Calculated properties

HSE06 on r2SCAN geometries predicts that an O atom (bonded to 2 In and 2 Zn; 3.33 Å from the defect) at an O vacancy (charge 0; the missing O was bonded to 3 In and 1 Ga; nearest metals In at 1.7 Å, Ga at 1.8 Å, In at 2.4 Å, In at 2.6 Å and Zn at 3.3 Å) in a-InGaZnO4 at a low density of 5.53 g/cm³ (remark: such values missed their lab check; a learned potential made the glass) has an oxygen-17 quadrupolar coupling C_Q of -3.00 MHz.